{"formula": "β-Ga2O3", "sg": "C2/m, monoclinic", "case": "substitutional arsenic on the oxygen site (As_O), O site surrounded by 3 Ga atoms averaging 1.91 Å away, m_tot(q = +2) = 1 μB, m_tot(q = +1) = 0 μB, q = +1 not in its ground-state configuration", "xc": "HISS", "remark": "one charge is never the lowest (negative U); such values missed their lab check", "relaxation energy in charge state +2, from the equilibrium geometry of charge state +1 [eV]": 1.21, "S (q = +2, from the q = +1 geometry)": 38, "ħω_eff, charge state q = +2, along the +2/+1 configuration coordinate [meV]": 27, "relaxation energy in charge state +1, from the equilibrium geometry of charge state +2 [eV]": 1.22, "S (q = +1, from the q = +2 geometry)": 37, "ħω_eff, charge state q = +1, along the +2/+1 configuration coordinate [meV]": 28}